Computed values

Task: estimate the HSE06-D3(BJ)//r2SCAN+rVV10 result for the reaction imidazole → N2C3H3* + H* (by N-H scission, opening one of the surface's Si-N bonds) on amorphous Si₃N₄ with 4.3 NH₂ and 4.3 NH per 100 Å² of surface (in-plane cell area 1.16 nm²) (remark: r2SCAN+rVV10 missed its lab check on barriers; its edge-sharing tetrahedra may be unusually reactive; one patch of a glass that a learned potential made; the slab has a lower form).
Answer: activation barrier relative to the adsorbed state 1.16 eV and ΔETS (vs. separated reactants) 0.13 eV

Q: What does HSE06-D3(BJ)//r2SCAN+rVV10 give for the reaction GeH4(g) + H* → GeH3* + H2(g) (exchange with a surface group; the two bonds swap partners) at a surface Si atom on hydrogen-passivated silicon (001) 2×1 surface at +3.0% strain parallel to the surface (in-plane supercell area 2.51 nm²) (remark: not checked against measurements; a lower path may exist)?
A: The Ea from the adsorbed state is 2.50 eV, the relative energy of the transition state (zero = separated reactants) is 2.18 eV, the reverse barrier from the adsorbed products is 2.58 eV and the overall barrier height, largest energy difference between any state and a later, higher one, counting desorption is 2.50 eV.

Q: What does HSE06-D3(BJ)//r2SCAN+rVV10 with a ωB97M-V cluster correction give for the reaction Ge2H6(g) → GeH3* + GeH3* (dissociative adsorption) at the two atoms of one dimer (bare Ge and bare Ge) on Si₀.₅Ge₀.₅(001) 2×1 surface with spectator H adatoms away from the reaction site, its in-plane lattice fixed to that of Si (−2.0% strain) (in-plane supercell area 2.36 nm²) (remark: r2SCAN+rVV10 missed its lab check on barriers; one random arrangement of the alloy)?
A: The Ea from the adsorbed state is 1.18 eV, the relative energy of the transition state (zero = separated reactants) is 0.57 eV and the maximum uphill energy along the reaction pathway, from any state to any later one is 1.18 eV.

Task: estimate the ωB97M-V//r2SCAN+rVV10 result for the reaction O-SiMe3* + AlMe3 → O-AlMe2* + SiMe4 (inhibitor's displacement; following O-H* + SiMe3(NMe2) → O-SiMe3* + HNMe2; the grafted Si is bonded to one O of the surface) on α-cristobalite SiO₂(101) with 4.9 Q3 silanols (single Si-OH) per nm² (in-plane supercell area 1.63 nm²) (remark: not checked against measurements).
Answer: Ea from the adsorbed state 2.19 eV, relative energy of the transition state (zero = separated reactants) 1.01 eV and reverse barrier from the adsorbed products 2.36 eV